DFT results

compound, symmetry, case, functional, remark, result
wurtzite GaN, P63mc, "Pd on Ga's site, charge 0, spin 3/2, about C3v symmetry, nucleus: Pd with 4 N at 2.09 Å, part of the defect and with the most spin", DD-PBE0 on HSE06 geometries, "transition-metal guests' couplings missed their lab check; the orbital term is left out, and may be large", anisotropic hyperfine parameter b for ¹⁰⁵Pd (A∥ = a + 2b) 0.18 MHz
WO3, P21/c, interstitial N, HSE, this charge state isn't settled, "nearest-neighbour N–O distance, charge state +5 1.22 Å"
TaC (tantalum monocarbide), Fm-3m, "self-supporting film (orientation (100), thickness 2.9 nm), 13 atomic layers, 300 K, current along [001]", RPBE on rescaled r²SCAN geometries, not checked against measurements, ballistic Landauer conductance per unit width at μ − E_F = -0.2 eV 30.6 G₀/nm; ballistic Landauer conductance per unit width at μ − E_F = -0.1 eV 32.5 G₀/nm; ballistic Landauer conductance per unit width at μ − E_F = +0.1 eV 36.1 G₀/nm; ballistic Landauer conductance per unit width at μ − E_F = +0.2 eV 37.2 G₀/nm
SiCl4 adsorbed on Si-terminated PtSi(011) (axes b < a < c) precovered with 3.8 PF3 per nm², -, 1.58 nm² cell, r²SCAN+rVV10//rev-vdW-DF2, the same calculation in rev-vdW-DF2 missed its lab check on clean surfaces; the layer has a lower arrangement that the search missed, adsorption energy E_ads (negative = bound) -0.43 eV; coverage-induced change in adsorption energy from the clean surface (positive if weaker) 0.01 eV
diamond-cubic Ge, Fd-3m, "Be on Ge's site, at the measured lattice, charge -2, Td symmetry, local vibrational mode: the only one, 3-fold degenerate", RPBE, -, harmonic wavenumber for a supercell of 64 lattice sites with single-k-point sampling 569 cm-1
"GaEt3 adsorbed on W(110), with half a layer of O in threefold hollows (2×1)", -, "coverage 0.88 per nm², intact", r²SCAN+rVV10, -, deformation energy of the surface 0.04 eV; E(adsorbate in adsorbed geometry) − E(relaxed free adsorbate) 0.18 eV; adsorbate-surface interaction energy relative to the deformed fragments -1.38 eV; nonlocal dispersion contribution to the adsorption energy -0.75 eV
clean GaAs(110), -, "reaction MeOH → OMe* + H* (dissociative adsorption), 1.35 nm² cell", HSE06-D3(BJ)//r²SCAN+rVV10, not checked against measurements, "adsorption energy of the reactant before it reacts (negative values mean binding) -0.99 eV; reaction energy from separated reactants to product 0.03 eV; energy of reaction from isolated reactants to product, at the best site identified -0.48 eV"
reaction Ru(EtCp)(dmpd)* → Ru(CH3C(CH2)CHC(CH2)CH2)(EtCp)* + H* on Ru(10-15) precovered with 5.9 CO per nm², -, "1.69 nm² cell, dmpd: 2,4-dimethylpentadienyl", optB88-vdW//rev-vdW-DF2, the same calculation in rev-vdW-DF2 missed its lab check on clean surfaces' barriers, E_a from the adsorbed reactant 0.74 eV
NH3* + F* → NH2* + HF* on NiSi(010) (axes b < a < c) with mixed Ni/Si termination, -, -, harmonic transition-state theory on rev-vdW-DF2, this method missed its lab check on barriers, "log10 of the forward rate coefficient in s⁻¹ per surface site at 200 °C, for unit coverages of the reactants -1.8; log10 of the forward rate coefficient in s⁻¹ per surface site at 300 °C, for unit coverages of the reactants 1.1; log10 of the forward rate coefficient in s⁻¹ per surface site at 400 °C, for unit coverages of the reactants 3.3; log10 of the reverse rate constant in s⁻¹ at 300 °C, per site at unit coverages 12.5"
amorphous Ga-Zn oxide (Ga:Zn = 5:1), -, "Ga atom (bonded to 5 O; 3.19 Å from the defect) at an O vacancy with one H 2.4 Å away (charge -1; as H on metal; the missing O was bonded to 3 Ga; the metals nearest to the vacant site are Ga at 1.5 Å, Ga at 1.7 Å, Ga at 2.1 Å, Ga at 3.1 Å and Zn at 3.4 Å)", r²SCAN, "not checked against measurements; a learned potential made the glass; metals trap two of the electrons; without the cell's charged background, about 0.2 eV higher per unit of positive charge; with the core hole its sign may differ", "Ga 1s binding energy shift in the initial-state approximation, relative to the Ga mean in the pristine film 0.11 eV; initial-state Ga 1s core-level shift (CLS) from the same atom's binding energy in the pristine structure 0.03 eV"
TaAl3 (tantalum trialuminide), I4/mmm, "D022 structure, in tension along [101], other stresses relaxed", r²SCAN, -, true tensile stress σ at ε = 15% 21.2 GPa; true tensile stress σ at ε = 17.5% 21.2 GPa; true tensile stress σ at ε = 20% 19.6 GPa
aqueous-phase deprotonation [Hg(NH2OH)(H2O)5]²⁺ → [Hg(NH2OH)(OH)(H2O)2]⁺ + H⁺ + 2 H2O, -, "ligand, in any protonation state: hydroxylamine", LC-ωPBE-D3(BJ)/SMD//B3LYP-D4 with no outer waters and a literature proton hydration energy, the same calculation in ωB97M-V/SMD missed its lab check; the method's mean absolute error on like measurements is 4.1 log units, acidity constant pK_a at 25 °C -2.0
near-interface H interstitial at HfO2 on GaN(0001), -, "2.4 Å into the GaN from interface 2, the N face, (000-1), of GaN against HfO2, bonded to 1 N at charge +1, bonded to 3 Ga at charge -1", HSE, one site in one model, "net spin moment, q = -1 0.00 μB; length of the shortest bond formed by the H atom, with Ga, charge state -1 1.751 Å; net atomic charge on the H atom from IAO population analysis, charge state -1 -0.22 e"
GaAlAs2 (P-4m2) with Mg on 6.25% of the Ga sites (6.8×10²⁰ cm⁻³), -, "ordered alloy, periodic array of neutral dopants, at the undoped r2SCAN lattice, no spin-orbit coupling", LAK on r²SCAN geometries, the same calculation in HSE06 missed its lab check, optical effective mass along c of the undoped host in the rigid-band approximation at the same hole concentration 0.498 m0; optical mass for E ⊥ c in the rigid-band model of the undoped crystal at matched hole density 0.499 m0
zinc-blende gallium(III) phosphide, F-43m, "Cd–vacancy defect pair (CdGa–VP), in its lowest form at each charge", r²SCAN, the spin is unsure; not checked against measurements, "V_rel (q = -2, E_F = VBM) -13.9 Å³; relaxation volume for q = -2, E_F at the CBM -7.8 Å³; biaxial strain coefficient of the defect formation energy ((001) plane, tensile positive), lowest value over all orientations, charge state -2, Fermi energy at the valence-band edge 14 meV/%; upper bound over defect orientations of the formation energy change per unit tensile biaxial strain in the (001) plane, charge -2, Fermi level at VBM 234 meV/%; dE_f/dε for uniaxial stress ∥ [110] (ε > 0 in tension, q = -2, E_F = E_VBM, min. over orientations) -24 meV/%; formation energy change per unit tensile strain under [110] uniaxial stress, highest value over orientations, q = -2, E_F at the valence band maximum 131 meV/%"
Zr (zirconium), P6_3/mmc, "Al substituting for Zr at an ⟨a⟩-type edge dislocation on the prismatic plane, Burgers vector 1/3⟨11-20⟩, line along [0001], glide plane (1-100), one defect per 10.2 Å of line", GGA-PBEsol, the same calculation in r2SCAN missed its lab check in other metals, "E_b to the dislocation, positive if attractive 0.24 eV"